Simulation summary

Within DFT (PBEsol), MoAlN2 (space group No. 156) is found to have a formation energy per atom of -0.70 eV atom⁻¹.
AgInGe2O6 (space group No. 146) was studied in SevenNet-0 (machine-learned potential), where its formation energy per atom equals -1.24 eV atom⁻¹.
Within DFT (PBEsol), In2AlP3 (space group No. 156) is found to have a formation energy per atom of -0.31 eV atom⁻¹.
RbI2 (space group No. 139) was studied in PET-OMAD-S (machine-learned potential), where its formation energy per atom equals -1.16 eV atom⁻¹.